Simulation summary

Q: What does transition-state theory on rev-vdW-DF2//r2SCAN+rVV10 give for the reaction O-H* + Ti(NMe2)4 → O-Ti(NMe2)3* + HNMe2 (Ti(NMe2)4 = tetrakis(dimethylamido)titanium) at a full inhibitor layer of bis(dimethylamino)dimethylsilane (bound by SiMe2(NMe2)2 + H* → SiC4H12N* + C2H7N; 2.1 per nm²), less one molecule per cell, on amorphous SiO2 with 4.1×10¹⁴ OH/cm² (1.45 nm² cell, gas at 10 Pa) (remark: not checked against measurements; one patch of a glass that a learned potential made; the reference layer relaxed to a lower form; the slab has a lower form; with estimated vibrations)?
A: The Arrhenius activation energy of the reaction from the adsorbed state (250 °C) is 0.05 eV, the log10 of the rate constant of the reaction from the adsorbed state in s⁻¹ (250 °C) is 11.3, the log10 of the reverse rate constant in s⁻¹ (250 °C) is 8.7 and the log10 of the reaction probability per collision (250 °C) is -2.4.